HSE06 run on Sr3PbSe4 (space group Pm-3m) finished: computed least direct gap = 1.79 eV, computed band gap with spin-orbit coupling = 0.64 eV
HSE06 run on ordered Mg0.5Cd0.5SiAs2 (space group I-4, no. 82) finished: volume = 23.7 Å³ per atom